First-principles data

With r²SCAN, we obtain for a (0001) thin film of Ta2WCo9 (around 12 Å thick, {111} surface in the parent cubic setting) a density of states within about 0.2 eV of the Fermi level of 1.021 states/eV per atom.
Calculations on Hf5ScMn2Ru4 (I4/mmm) with GGA-PBEsol yield a volume of 15.9 Å³ per atom.
Calculations on Al substituting for Zn (site 3 of 4) in Cd3Zn4SSe6 (Cm) (1 in 12) with r2SCAN+rVV10 yield a calculated widest gap near the Fermi level of 1.330 eV and a calculated gap between filled and empty levels of 0.000 eV.
With LDA, we obtain for a neutral sulfur monovacancy (V_S) (site 3 of 4) in monoclinic Ti2Sn2S5Se3 (#8) (24 atoms/cell) a calculated gap between filled and empty levels of 0.000 eV.
Calculations on a neutral antimony monovacancy (V_Sb) (site 4 of 5) in triclinic In7P2Sb5 (#1) (28-atom supercell, referenced to the pure elements) with LDA (remark: doubtful: it includes the strain energy of another functional's geometry) yield a formation energy of 2.48 eV.
With r²SCAN, we obtain for a neutral titanium monovacancy (V_Ti) in rhombohedral TiMo7 (#166) (32 atoms/cell) a density of states within about 0.4 eV of the Fermi level of 0.634 states/eV per atom.
With LDA, we obtain for a sheet of Sn2Te3 (R-3m) (3 layers) (remark: doubtful) a density of states within about 0.2 eV of the Fermi level of 0.528 states/eV per atom.
With PET-OMat-S (machine-learned potential), we obtain for Co4Pt5Cu (Cm) a volume of 13.6 Å³ per atom.
Calculations on a neutral nitrogen monovacancy (V_N) (next to 3 Ti and 3 Zr) in rhombohedral HfZrTi2N4 (#166) (32-atom supercell, referenced to the pure elements) with r²SCAN yield a formation energy of 3.28 eV.
With TM, we obtain for tin on the copper site (Sn_Cu) in stannite Cu2ZnGeTe4 (1 in every 8 substituted) (remark: doubtful: it includes the strain energy of another functional's geometry) a substitution energy of 1.37 eV.
With r²SCAN, we obtain for the (100) monoclinic Na2ZnPH surface (#11) (film thickness 6.0 Å) an ionization energy of 2.23 eV.
With GGA-PBEsol, we obtain for nickel on the silver site (Ni_Ag) (8-fold site) in tetragonal Mg5Ag4Cu (#123) (1 in every 16 substituted) (remark: doubtful) a substitution energy of 0.47 eV.
With r²SCAN, we obtain for the (110) surface of Zr4TiN5 (I4/m) (5.0 Å film) a work function of 2.58 eV.
With HSE06, we obtain for the (110) surface of RhPt2Ni2Al5 (P4/mmm) (4.2 Å film) a calculated band gap of 0.00 eV.
Calculations on tetragonal W2Ir9Pd (#123) with r²SCAN yield a lattice constant a of 3.874 Å and a lattice constant c of 11.56 Å.
With PET-OMAD-S (machine-learned potential), we obtain for gold on the platinum site (Au_Pt) in tetragonal BaPtN (#131) (1 in every 8 substituted) a substitution energy of 1.08 eV.
Calculations on the (11-20) trigonal PtNi3Cu2Al4 surface (#156) (film thickness 8.0 Å) with HISS yield a work function of 4.61 eV.
With PET-OMAD-S (machine-learned potential), we obtain for a neutral C interstitial in alpha-MoB2 (P6/mmm) (24-atom cell, Mo-rich) a formation energy of 4.79 eV.
With GGA-PBEsol, we obtain for TiTaC2 (P-3m1) a formation energy of -0.81 eV per atom.
Calculations on rhombohedral Mg2YCu2Ge2 (#166) with LDA yield a density of states within about 0.4 eV of the Fermi level of 0.217 states/eV per atom.
Calculations on YScPt2 (P21/m) with TM yield a density of states within about 0.4 eV of the Fermi level of 0.542 states/eV per atom.
Calculations on neutral interstitial chromium (Cr_i) in rhombohedral TiCrC (#160) (36-atom supercell, referenced to the pure elements) with HSE06 (remark: doubtful: it includes the strain energy of another functional's geometry) yield a formation energy of 3.29 eV.
Calculations on Ni substituting for Zn (14-fold site) in LaPd4Zn8 (C2/m) (1 in 16) with TM (remark: doubtful: it includes the strain energy of another functional's geometry) yield a substitution energy of 0.43 eV.
Calculations on lithium on the silver site (Li_Ag) (next to 4 Ag, 5 Al and 4 Cu) in tetragonal Ag3CuAl3 (#107) (1 in every 15 substituted) with GGA-PBEsol yield a substitution energy of -0.45 eV.
With HSE12s, we obtain for monoclinic In3GaAl2AsP5 (#8) a calculated band gap of 2.08 eV.
Calculations on niobium on the titanium site (Nb_Ti) in cubic Ti6Rh7Al16 (#225) (1 in every 6 substituted) with r²SCAN yield a lattice constant a of 12.04 Å, a mean distance from the doped site to its 16 nearest neighbours of 3.049 Å and a change in volume per atom of -0.015 %.
Calculations on zinc on the aluminum site (Zn_Al) (site 3 of 3) in monoclinic SrAl12 (#12) (1 in every 24 substituted) with GGA-PBEsol yield a substitution energy of -0.03 eV.
With GGA-PBEsol, we obtain for the (110) tetragonal TaNb2W3 surface (#123) (film thickness 6.8 Å) a density of states within about 0.2 eV of the Fermi level of 0.954 states/eV per atom.
Calculations on the (001) orthorhombic InSn surface (#59) (film thickness 6.7 Å) with HSE06 yield a density of states within about 0.2 eV of the Fermi level of 0.323 states/eV per atom.
With r2SCAN+SOC, we obtain for a (10-10) slab of hexagonal RuB (ruthenium monoboride) (#194) (film thickness 12.3 Å) a density of states within about 0.2 eV of the Fermi level of 0.374 states/eV per atom.
With GGA-PBEsol, we obtain for oxygen on the nitrogen site (O_N) (site 7 of 7) in rhombohedral Ga3AlB3N7 (#160) (O doping level: 3.57%) (remark: doubtful) a net spin moment of the cell of 0.124 μB and a largest spin moment on one atom of 0.004 μB.
With GGA-PBEsol, we obtain for a (100) slab of monoclinic PbSnO3 (lead metastannate) (#12) (film thickness 12.5 Å) a surface energy of 0.34 J/m².